Task: estimate the DFT-r2SCAN result for Lu6Co6Ni16Al (Fm-3m).
Answer: density 10.03 g/cm^3, signed distance to the hull of all other phases (positive above) 24 meV atom⁻¹, cohesion energy 4.90 eV atom⁻¹ and density of states at the Fermi energy 0.48 per eV per atom

Task: estimate the r2SCAN+rVV10 result for Tl2P2S6 (Immm).
Answer: density 4.54 g/cm^3, signed distance to the hull of all other phases (positive above) -47 meV atom⁻¹ and cohesion energy 3.44 eV atom⁻¹

Q: What does r2SCAN+U+rVV10 give for KFeBr4 (I-42m)?
A: The density is 3.31 g/cm^3.

Task: estimate the DFT-r2SCAN result for TiFeRu4Al2 (I41/amd).
Answer: density 8.69 g/cm^3, signed distance to the hull of all other phases (positive above) -26 meV atom⁻¹, cohesion energy 5.85 eV atom⁻¹ and density of states at the Fermi energy 0.36 per eV per atom

Q: What does DFT-r2SCAN give for thorium oxyfluoride (ThOF2) (Pm)?
A: The density is 7.65 g/cm^3 and the cohesion energy is 6.89 eV atom⁻¹.
Experimentally, ThOF2 (phase not stated) has a density of 9.1 g/cm³.

Q: What does DFT-PBE give for double perovskite Ca2MnReO6?
A: The density is 5.89 g/cm^3, the signed distance to the hull of all other phases (positive above) is 36 meV atom⁻¹, the cohesion energy is 5.64 eV atom⁻¹ and the density of states at the Fermi energy is 0.41 per eV per atom.

Task: estimate the r2SCAN+U result for tetragonal perovskite calcium manganite.
Answer: density 4.61 g/cm^3 and signed distance to the hull of all other phases (positive above) 27 meV atom⁻¹

Q: What does DFT-r2SCAN give for Na2C2O5 (P2_1)?
A: The density is 2.40 g/cm^3 and the cohesion energy is 5.23 eV atom⁻¹.

Q: What does DFT-r2SCAN give for Mg2Ti3N5 (I4_1/a)?
A: The density is 4.51 g/cm^3, the signed distance to the hull of all other phases (positive above) is -2 meV atom⁻¹, the cohesion energy is 5.79 eV atom⁻¹ and the density of states at the Fermi energy is 0.22 per eV per atom.

Task: estimate the DFT-r2SCAN result for V2O2N (C2/c).
Answer: density 5.01 g/cm^3, signed distance to the hull of all other phases (positive above) 72 meV atom⁻¹, cohesion energy 6.04 eV atom⁻¹ and density of states at the Fermi energy 0.36 per eV per atom

Task: estimate the DFT-r2SCAN result for Pd4Pt3Cu4 (C2/m).
Answer: density 13.70 g/cm^3, signed distance to the hull of all other phases (positive above) 35 meV atom⁻¹, cohesion energy 4.54 eV atom⁻¹ and density of states at the Fermi energy 0.79 per eV per atom

Task: estimate the DFT-r2SCAN result for Mn5SiC (Cmcm).
Answer: density 6.69 g/cm^3, signed distance to the hull of all other phases (positive above) 11 meV atom⁻¹, cohesion energy 4.24 eV atom⁻¹ and density of states at the Fermi energy 0.56 per eV per atom
In the lab, Mn5SiC (Cmc21) shows a density of 6.67 g/cm³ (X-ray density, X-ray diffraction).

Q: What does DFT-PBE give for titanium monoselenide (TiSe) (Pm-3m)?
A: The density is 6.41 g/cm^3, the signed distance to the hull of all other phases (positive above) is 295 meV atom⁻¹, the cohesion energy is 4.80 eV atom⁻¹ and the density of states at the Fermi energy is 0.42 per eV per atom.

Task: estimate the DFT-r2SCAN result for Sr2FeOsO6 (Fm-3m).
Answer: density 7.04 g/cm^3, signed distance to the hull of all other phases (positive above) -61 meV atom⁻¹ and cohesion energy 5.57 eV atom⁻¹

Task: estimate the DFT-r2SCAN result for Ba2LaCuTiO7 (I4mm).
Answer: density 6.44 g/cm^3, signed distance to the hull of all other phases (positive above) 25 meV atom⁻¹ and cohesion energy 5.87 eV atom⁻¹

Q: What does DFT-PBE give for NaCoCrF6 (R3)?
A: The density is 3.51 g/cm^3 and the cohesion energy is 4.28 eV atom⁻¹.

Q: What does DFT-r2SCAN give for cesium tungstate (Cs2WO4) (C2/m)?
A: The density is 5.21 g/cm^3, the signed distance to the hull of all other phases (positive above) is -149 meV atom⁻¹ and the cohesion energy is 5.33 eV atom⁻¹.

Q: What does r2SCAN+U give for Ba2CoSi2O7 (P-421m)?
A: The density is 4.53 g/cm^3 and the signed distance to the hull of all other phases (positive above) is -18 meV atom⁻¹.

Task: estimate the PBE+U result for NaFeO2 (I-42d).
Answer: density 3.30 g/cm^3
Experimentally, NaFeO2 (phase not stated) has a density of 4.05 g/cm³.

Task: estimate the DFT-r2SCAN result for CdSiO3 (R-3).
Answer: density 6.05 g/cm^3, signed distance to the hull of all other phases (positive above) 151 meV atom⁻¹ and cohesion energy 5.07 eV atom⁻¹
When CdSiO3 (monoclinic, P21/c) is measured, the density is 5.1 g/cm³ (298 K).

Q: What does DFT-PBE give for zinc fluoride (ZnF2) (P-3m1)?
A: The density is 3.80 g/cm^3, the signed distance to the hull of all other phases (positive above) is 66 meV atom⁻¹ and the cohesion energy is 3.37 eV atom⁻¹.
When ZnF2 (P42/mnm) is measured, the cohesive energy is 244.8 kcal/mol. When ZnF2 (tetragonal, P42/mnm) is measured, the density is 4.84 g/cm³.

Task: estimate the DFT-r2SCAN result for ScMoN2 (P6_3/mmc).
Answer: density 6.71 g/cm^3, cohesion energy 6.04 eV atom⁻¹ and density of states at the Fermi energy 0.76 per eV per atom

Q: What does DFT-PBE give for TmCuP2Se6 (P31c)?
A: The density is 4.46 g/cm^3 and the signed distance to the hull of all other phases (positive above) is 0 meV atom⁻¹.

Q: What does r2SCAN+rVV10 give for B2P3 (Pm)?
A: The density is 2.85 g/cm^3, the signed distance to the hull of all other phases (positive above) is 27 meV atom⁻¹ and the cohesion energy is 5.02 eV atom⁻¹.

Q: What does r2SCAN+rVV10 give for Cs2LiScI6 (P-3m1)?
A: The density is 4.52 g/cm^3, the signed distance to the hull of all other phases (positive above) is -13 meV atom⁻¹ and the cohesion energy is 3.22 eV atom⁻¹.

Task: estimate the r2SCAN+rVV10 result for Cs4Sn3Br12 (R-3m).
Answer: density 4.42 g/cm^3, signed distance to the hull of all other phases (positive above) 20 meV atom⁻¹ and cohesion energy 3.03 eV atom⁻¹

Q: What does r2SCAN+U give for Ca2CoO4 (P2_1/c)?
A: The density is 4.05 g/cm^3 and the signed distance to the hull of all other phases (positive above) is 78 meV atom⁻¹.

Task: estimate the DFT-PBE result for KAlSbCl7 (Cc).
Answer: density 1.96 g/cm^3, signed distance to the hull of all other phases (positive above) 11 meV atom⁻¹ and cohesion energy 3.15 eV atom⁻¹

Q: What does DFT-r2SCAN give for Na2GaSb (Fm-3m)?
A: The density is 4.01 g/cm^3 and the cohesion energy is 2.15 eV atom⁻¹.

Q: What does DFT-PBE give for Sm2Rh15 (R-3m)?
A: The density is 11.22 g/cm^3, the signed distance to the hull of all other phases (positive above) is 50 meV atom⁻¹ and the density of states at the Fermi energy is 0.99 per eV per atom.

Task: estimate the DFT-r2SCAN result for Zr2Nb2Fe3 (P6/mmm).
Answer: density 7.79 g/cm^3, signed distance to the hull of all other phases (positive above) 87 meV atom⁻¹, cohesion energy 5.50 eV atom⁻¹ and density of states at the Fermi energy 0.77 per eV per atom

Task: estimate the r2SCAN+D4 result for platinum(II) sulfide (PtS) (P4_2/mmc).
Answer: density 10.20 g/cm^3 and signed distance to the hull of all other phases (positive above) -119 meV atom⁻¹
Experimentally, it has a density of 10.04 g/cm³ (300 K).